Calculated properties

Formula, Symmetry, Case, Theory, Remark, Surface energy [J/m²]
Cd₂Au₄Ca, I4/mmm, "(1 0 0) facet, 3.5-Å-thick slab", r2SCAN+SOC, doubtful: it includes the strain energy of another functional's geometry, 1.11
Nb₃Ti₄, I4/mmm, "(1 0 1) facet, 9.7-Å-thick slab", r2SCAN, -, 2.06
ordered InGaS₂.₅Se₀.₅, C2, "(1 0 0) facet, 4.6-Å-thick slab", PET-OMat-S (machine-learned potential), -, 0.23
RuRh3, Pm-3m, "(111) surface, 8.7 Å film", PBEsol, -, 2.53
Cu₂PdSc₄Mg, R-3m, "(11-20) facet, 4.7-Å-thick slab", r2SCAN, -, 1.21
PdPt₂Ge₄, R-3m, "(11-20) facet, 7.9-Å-thick slab", AM05, doubtful: it includes the strain energy of another functional's geometry, 1.06
Y₂LaMg₅, I4/mmm, "(1 0 0) facet, 7.9-Å-thick slab", PET-OMAD-S (machine-learned potential), -, 0.79
Sn₄AuSb₂, C2/m, "(1 0 0) facet, 11.9-Å-thick slab", vdW-DF, doubtful: it includes the strain energy of another functional's geometry, 0.37
AlB2-type TiB2, P6/mmm, "(10-11) surface, 8.1 Å film", SevenNet-0 (machine-learned potential), -, 2.60
Au₄RuSc₅, P4/mmm, "(1 0 1) facet, 12.9-Å-thick slab", PBEsol, -, 1.72
Sn₄Zn₂Sr₃, C2/m, "(0 1 0) facet, 9.3-Å-thick slab", r2SCAN, -, 0.67
HfO2, Pmn21, "(100) surface, 5.1 Å film", r2SCAN, -, 2.13
InRuZr₆, R-3, "(10-10) facet, 4.7-Å-thick slab", optB88-vdW, doubtful: it includes the strain energy of another functional's geometry, 1.58
Al₅CuRu₄, P4/mmm, "(1 1 0) facet, 8.5-Å-thick slab", HSE06, doubtful: it includes the strain energy of another functional's geometry, 2.26
Cu₅Pt₂Ge, Pbam, "(1 0 0) facet, 5.2-Å-thick slab", HSEsol, doubtful: it includes the strain energy of another functional's geometry, 1.73
WMoAl2, P4mm, "(110) surface, 9.1 Å film", HSE03+SOC, doubtful: it includes the strain energy of another functional's geometry, 2.07
BaCuPS4, I-4, "(100) surface, 13.5 Å film", PBEsol, -, 0.16
Ga₂V₆C, I4/mmm, "(1 0 1) facet, 17.6-Å-thick slab", SG4, doubtful: it includes the strain energy of another functional's geometry, 2.63
SrCuGe, I41md, "(110) surface, 12.1 Å film", r2SCAN+D3(BJ)-ATM, -, 1.02
Ni₂P₂O₇, C2/m, "(1 1 0) facet, 5.0-Å-thick slab", MACE-MPA-0 (machine-learned potential), not the ground state, 0.61
Ga₂Zn₄Y, Cmmm, "(1 1 0) facet, 11.6-Å-thick slab", LDA, doubtful: it includes the strain energy of another functional's geometry, 1.63
InHf₂B₂, Cmmm, "(1 1 0) facet, 12.1-Å-thick slab", PBEsol, -, 2.38
NiBaSi, Cmce, "(0 0 1) facet, 3.8-Å-thick slab", PBEsol, -, 1.15
GaZnAu₂Sr, I-4m2, "(1 0 0) facet, 8.6-Å-thick slab", PET-OMat-S (machine-learned potential), -, 0.69